Simulation summary

Si(100)-(2×1), with one OH and one H on each dimer, and every OH on the same side of the row, band of the O-H stretch of hydrogen-bonded OH bonded to Si (one mode per cell) at the reacting site after the step O-H* + Hf(NEtMe)4 → O-Hf(NEtMe)3* + HNEtMe, 1.2 nm² cell
functional: PBEsol
remark: the product may have lower forms
harmonic wavenumber: 2739 cm-1

amorphous SiO2 with 4.1 OH per nm², band of the O-H stretch of OH bonded to Si (2 modes per cell), 1.5 nm² cell
functional: PBEsol
remark: such values missed their lab check in r2SCAN+rVV10; one small patch, and a learned potential made the glass
harmonic wavenumber (intensity-weighted mean): 3742 cm-1

β-Si$_{3}$N$_{4}$(0001) covered with NH$_{2}$ (6.0 nm⁻²) and NH (6.0 nm⁻²), band of the Si-N stretch of NH2 bonded to Si (mixed with the motion of the slab's own bonds; one mode per cell) at the reacting site before the step N-H* + SiMe3Cl → N-SiMe2Cl* + CH4, supercell cross-section 1.5 nm²
functional: HSE06-D3(BJ)
remark: such values missed their lab check in r2SCAN+rVV10
harmonic wavenumber: 851 cm-1